Crystal; Space group; Case; Functional; Remark; Result
Mo(110), with half a layer of O in threefold hollows (2×1); -; "C atom (in C4H10AlO; bonded to 3 H and C; one of 2 alike) of reacted AlMe2(OiPr) (split into C4H10AlO (on Mo and O) and CH3 (on Mo)), coverage 0.89 per nm²"; r2SCAN ΔSCF on r2SCAN+rVV10 geometries; "not checked against measurements; other products may be lower"; initial-state part of the C 1s shift (relative to C bonded to 3 H and C in gaseous AlMe2(OiPr), after adding the adsorbate-free surface's work function) 1.43 eV
bare cubic TaN(100), distorted; -; "C atom (in C3H5O2; bonded to 2 H and 2 C) of reacted EtCOOH (split into C3H5O2 (on Ta) and H (on Ta)), coverage 0.65 per nm²"; r2SCAN ΔSCF on r2SCAN+rVV10 geometries; "not checked against measurements; the thin slab distorts; the surface is metastable, as it has a lower form; the slab is probably too thin, so it may be 0.4 eV off; other products may be lower"; initial-state part of the C 1s shift (relative to C bonded to 2 H and 2 C in gaseous EtCOOH, after adding the adsorbate-free surface's work function) -0.03 eV
Ru(0001), with a quarter layer of O in hcp hollows (2×2); -; "C atom (bonded to 2 H and 2 C; one of 2 alike) of intact adsorbed BuNH2, coverage 0.99 per nm²"; r2SCAN ΔSCF on r2SCAN+rVV10 geometries; not checked against measurements; initial-state part of the C 1s shift (relative to C bonded to 2 H and 2 C in gaseous BuNH2, 1.52 and 1.52 Å from its heavy neighbours, after adding the adsorbate-free surface's work function) 0.97 eV
α-Al₂O₃; R3̄c; nitrogen on the oxygen site neighboring carbon on the oxygen site, charge +3, atom: C with 1 N at 1.29 Å, 1 O at 1.47 Å and 2 Al at 2.18 to 2.22 Å, part of the defect; r2SCAN ΔSCF; such values missed their lab check; initial-state part of the C 1s shift (relative to C on Al's site at charge +1) -2.25 eV